{"compound": "Rb₂MnP₂S₆", "space_group": "P2₁/c", "method": "HSE06 hybrid DFT", "high-frequency relative permittivity": 3.96, "RI": 1.99, "birefringence Δn": 0.238, "sub-gap reflectivity R": 0.110, "electronic polarizability [Å³ per formula unit]": 32.9}
{"compound": "Ba₂HfSe₂S₂", "space_group": "I4/mmm", "method": "r2SCAN and r2SCAN+rVV10", "high-frequency relative permittivity": 6.64, "phonon contribution to the static permittivity": 18.8, "RI": 2.58, "birefringence Δn": 0.077, "sub-gap reflectivity R": 0.194, "electronic polarizability [Å³ per formula unit]": 31.1}
{"compound": "Ba₂HgS₅", "space_group": "Pnma", "method": "r2SCAN and r2SCAN+rVV10", "high-frequency relative permittivity": 4.99, "phonon contribution to the static permittivity": 3.89, "RI": 2.23, "birefringence Δn": 0.124, "sub-gap reflectivity R": 0.145, "electronic polarizability [Å³ per formula unit]": 29.8}
{"compound": "Ca₂GaSbO₆", "space_group": "P2₁/c", "method": "HSE06 hybrid DFT", "high-frequency relative permittivity": 3.74, "RI": 1.93, "birefringence Δn": 0.008, "sub-gap reflectivity R": 0.101, "electronic polarizability [Å³ per formula unit]": 13.0}
{"compound": "SrAg2O4", "space_group": "I41/a", "method": "HSE06 hybrid DFT", "high-frequency relative permittivity": 6.34, "RI": 2.52, "birefringence Δn": 0.523, "sub-gap reflectivity R": 0.186, "electronic polarizability [Å³ per formula unit]": 14.7}
{"compound": "V3(PO4)2", "space_group": "P21/c", "method": "r2SCAN+U and HSE06", "high-frequency relative permittivity": 2.94, "phonon contribution to the static permittivity": 2.34, "RI": 1.71, "birefringence Δn": 0.036, "sub-gap reflectivity R": 0.069, "electronic polarizability [Å³ per formula unit]": 15.7}
{"compound": "CaInMoF₆", "space_group": "P3̄1c", "method": "r2SCAN+U and HSE06", "high-frequency relative permittivity": 2.45, "phonon contribution to the static permittivity": 7.68, "RI": 1.57, "birefringence Δn": 0.020, "sub-gap reflectivity R": 0.049, "electronic polarizability [Å³ per formula unit]": 13.0}
{"compound": "NaMo₂(PO₄)₃", "space_group": "C2", "method": "HSE06 hybrid DFT", "high-frequency relative permittivity": 3.30, "RI": 1.82, "birefringence Δn": 0.059, "sub-gap reflectivity R": 0.084, "electronic polarizability [Å³ per formula unit]": 25.0}
{"compound": "ZnIn₂TeSe₃", "space_group": "P1", "method": "HSE06 hybrid DFT", "high-frequency relative permittivity": 7.02, "RI": 2.65, "birefringence Δn": 0.063, "sub-gap reflectivity R": 0.204, "electronic polarizability [Å³ per formula unit]": 31.8}
{"compound": "CdV₂(P₂O₇)₂", "space_group": "P1̄", "method": "HSE06 hybrid DFT", "high-frequency relative permittivity": 3.05, "RI": 1.75, "birefringence Δn": 0.090, "sub-gap reflectivity R": 0.074, "electronic polarizability [Å³ per formula unit]": 24.2}
{"compound": "LaY₂TaO₇", "space_group": "Cmcm", "method": "r2SCAN meta-GGA", "high-frequency relative permittivity": 4.29, "phonon contribution to the static permittivity": 23.9, "RI": 2.07, "birefringence Δn": 0.035, "sub-gap reflectivity R": 0.122, "electronic polarizability [Å³ per formula unit]": 18.9}
{"compound": "stannite Cu₂ZnSiSe₄", "method": "HSE06 hybrid DFT", "high-frequency relative permittivity": 7.16, "RI": 2.68, "birefringence Δn": 0.062, "sub-gap reflectivity R": 0.208, "electronic polarizability [Å³ per formula unit]": 27.1}
{"compound": "ZrSnO₃", "space_group": "R3̄", "method": "HSE06 hybrid DFT", "high-frequency relative permittivity": 4.34, "RI": 2.08, "birefringence Δn": 0.155, "sub-gap reflectivity R": 0.123, "electronic polarizability [Å³ per formula unit]": 10.8}
{"compound": "Ca₂Cu₃O₅", "space_group": "Immm", "method": "HSE06 hybrid DFT", "high-frequency relative permittivity": 4.99, "RI": 2.23, "birefringence Δn": 0.370, "sub-gap reflectivity R": 0.146, "electronic polarizability [Å³ per formula unit]": 15.3}
{"compound": "NaHF₂", "space_group": "Pnnm", "method": "HSE06 hybrid DFT", "high-frequency relative permittivity": 1.71, "RI": 1.31, "birefringence Δn": 0.053, "sub-gap reflectivity R": 0.018, "electronic polarizability [Å³ per formula unit]": 1.98, "experimental value": "NaHF2 (R-3m): refractive index = 1.33 (single crystal, at 589 nm, along c)"}
{"compound": "Ag₂CuMgF₆", "space_group": "P2₁/c", "method": "HSE06 hybrid DFT", "high-frequency relative permittivity": 2.58, "RI": 1.61, "birefringence Δn": 0.020, "sub-gap reflectivity R": 0.054, "electronic polarizability [Å³ per formula unit]": 9.99}
{"compound": "Sn₂ClF₃", "space_group": "P2₁3", "method": "r2SCAN meta-GGA", "high-frequency relative permittivity": 3.76, "phonon contribution to the static permittivity": 28.7, "RI": 1.94, "birefringence Δn": 0.000, "sub-gap reflectivity R": 0.102, "electronic polarizability [Å³ per formula unit]": 13.7}
{"compound": "Y₅Mo₂O₁₂", "space_group": "Pmn2₁", "method": "HSE06 hybrid DFT", "high-frequency relative permittivity": 4.45, "RI": 2.11, "birefringence Δn": 0.319, "sub-gap reflectivity R": 0.127, "electronic polarizability [Å³ per formula unit]": 32.2}
{"compound": "SrP₈N₁₄", "space_group": "Cmcm", "method": "HSE06 hybrid DFT", "high-frequency relative permittivity": 3.78, "RI": 1.95, "birefringence Δn": 0.042, "sub-gap reflectivity R": 0.103, "electronic polarizability [Å³ per formula unit]": 31.0}
{"compound": "FeP₄O₁₁", "space_group": "P1̄", "method": "HSE06 hybrid DFT", "high-frequency relative permittivity": 2.51, "RI": 1.58, "birefringence Δn": 0.013, "sub-gap reflectivity R": 0.051, "electronic polarizability [Å³ per formula unit]": 16.3}
{"compound": "orthorhombic Cr₂Mo₃O₁₂", "method": "HSE06 hybrid DFT", "high-frequency relative permittivity": 3.59, "RI": 1.89, "birefringence Δn": 0.042, "sub-gap reflectivity R": 0.095, "electronic polarizability [Å³ per formula unit]": 30.2}
{"compound": "MgNb₂O₆", "space_group": "P4₂/mnm", "method": "HSE06 hybrid DFT", "high-frequency relative permittivity": 4.94, "RI": 2.22, "birefringence Δn": 0.098, "sub-gap reflectivity R": 0.144, "electronic polarizability [Å³ per formula unit]": 13.9}
{"compound": "Sr₂Zr₃O₈", "space_group": "C2/m", "method": "HSE06 hybrid DFT", "high-frequency relative permittivity": 3.44, "RI": 1.86, "birefringence Δn": 0.171, "sub-gap reflectivity R": 0.090, "electronic polarizability [Å³ per formula unit]": 21.5}
{"compound": "Gd₂OSe₂", "space_group": "Pnma", "method": "r2SCAN and PBEsol", "high-frequency relative permittivity": 7.75, "phonon contribution to the static permittivity": 11.4, "RI": 2.78, "birefringence Δn": 0.223, "sub-gap reflectivity R": 0.222, "electronic polarizability [Å³ per formula unit]": 18.8}
{"compound": "clinopyroxene NaGe₂VO₆", "method": "r2SCAN+U and HSE06", "high-frequency relative permittivity": 3.39, "phonon contribution to the static permittivity": 5.68, "RI": 1.84, "birefringence Δn": 0.056, "sub-gap reflectivity R": 0.087, "electronic polarizability [Å³ per formula unit]": 12.2}
{"compound": "Cu₂CdSiTe₂S₂", "space_group": "C2", "method": "r2SCAN meta-GGA", "high-frequency relative permittivity": 8.74, "phonon contribution to the static permittivity": 2.62, "RI": 2.96, "birefringence Δn": 0.125, "sub-gap reflectivity R": 0.245, "electronic polarizability [Å³ per formula unit]": 32.0}
{"compound": "Ba₃Dy₂O₅Cl₂", "space_group": "I4/mmm", "method": "r2SCAN meta-GGA", "remark": "has imaginary modes", "high-frequency relative permittivity": 3.64, "RI": 1.91, "birefringence Δn": 0.023, "sub-gap reflectivity R": 0.097, "electronic polarizability [Å³ per formula unit]": 27.2, "frequency of the highest polar LO mode [1/cm]": 726}
{"compound": "LiVO(PO₄)", "space_group": "Pnma", "method": "HSE06 hybrid DFT", "high-frequency relative permittivity": 3.39, "RI": 1.84, "birefringence Δn": 0.160, "sub-gap reflectivity R": 0.088, "electronic polarizability [Å³ per formula unit]": 8.87}
{"compound": "CaCu₃Ga₂Sb₂O₁₂", "space_group": "Pn3̄", "method": "r2SCAN and HSE06", "high-frequency relative permittivity": 4.24, "phonon contribution to the static permittivity": 10.3, "RI": 2.06, "birefringence Δn": 0.000, "sub-gap reflectivity R": 0.120, "electronic polarizability [Å³ per formula unit]": 25.7}
{"compound": "Zr2(PO4)2(SO4)", "space_group": "Cc", "method": "r2SCAN meta-GGA", "high-frequency relative permittivity": 2.78, "phonon contribution to the static permittivity": 5.33, "RI": 1.67, "birefringence Δn": 0.028, "sub-gap reflectivity R": 0.063, "electronic polarizability [Å³ per formula unit]": 23.3}
{"compound": "MnWO3", "space_group": "R-3", "method": "r2SCAN+U and HSE06", "high-frequency relative permittivity": 9.12, "phonon contribution to the static permittivity": 12.9, "RI": 3.02, "birefringence Δn": 1.131, "sub-gap reflectivity R": 0.252, "electronic polarizability [Å³ per formula unit]": 10.3}
{"compound": "EuPSe₃", "space_group": "P2₁/c", "method": "r2SCAN+rVV10 and HSE06", "high-frequency relative permittivity": 6.26, "phonon contribution to the static permittivity": 3.04, "RI": 2.50, "birefringence Δn": 0.043, "sub-gap reflectivity R": 0.184, "electronic polarizability [Å³ per formula unit]": 19.6}